When Sc2O2Se [P-3m1] is calculated with GGA-PBEsol, the elastic tensor component C$_{13}$ is 89.13 GPa, the elastic tensor component C$_{33}$ is 239.3 GPa, the elastic tensor component C$_{44}$ is 90.27 GPa, the polycrystalline Poisson's ratio ν (Hill average) is 0.269, the polycrystalline longitudinal sound velocity is 7.063 km/s and the transverse elastic wave velocity in the polycrystal is 3.970 km/s.
When LiCa$_{2}$AsO [P4/mmm] is calculated with r2SCAN+D3(BJ), the computed minimum direct energy gap is 0.714 eV.
When BiGaO2S [P4mm] is calculated with r²SCAN, the harmonic mean of the directional hole effective masses is 0.733 m_e.
We ran GGA-PBEsol on LuSc$_{2}$S$_{3}$ [P$\bar{3}$m1] and found that its B$_{0}$ is 110 GPa.